First-principles data

[an optimally tuned hybrid with spin-orbit coupling] tetragonal Zn2SeS (P-4m2): computed band gap = 3.27 eV
[r²SCAN+D4] GeTe2 (P21/c): computed band gap = 0.50 eV; vs measured: GeTe2 (amorphous): optical gap 0.85 eV (film, as-deposited, 100 nm thick, Tauc plot)
[G0W0 with spin-orbit coupling] trigonal In8Zn4Se15S (P3m1): computed band gap = 0.89 eV
[DFT-HSE06] monoclinic ThCu2RaS4 (C2/m): computed band gap = 1.86 eV
[DFT-HSE06] wurtzite zinc oxide (P6_3mc): computed band gap = 2.52 eV; vs measured: band gap 3.37 eV (wurtzite)
[r²SCANh] hexagonal Cr7GdN16 (P-6m2): computed band gap = 0.00 eV
[DFT-HSE06] TlRhO2(OH)2 (Pm): computed band gap = 2.21 eV
[DFT-HSE06] ScGa3O6 (P-1): computed band gap = 4.51 eV
[r²SCAN+U] orthorhombic PtNi15Mg8O24 (Cmm2): computed band gap = 0.92 eV
[DFT-HSE06] triclinic BiTa6O30As5 (P1): computed band gap = 3.11 eV
[DFT-r2SCAN] La2Pd6Ge (Fm-3m): computed band gap = 0.00 eV
[r²SCAN+rVV10] monoclinic Be2Zn2CdS5 (P2_1): computed band gap = 3.34 eV
[DFT-r2SCAN] tetragonal Al16Ir16H (I4/mmm), non-spin-polarized: computed band gap = 0.00 eV
[DFT-HSE06] cubic TaGaO3 (Pm-3m): computed band gap = 1.64 eV
[r²SCAN+rVV10] ilmenite-type potassium metaantimonate: computed band gap = 3.62 eV
[DFT-HSE06] tetragonal Ge7Se12F4 (P-4): computed band gap = 2.67 eV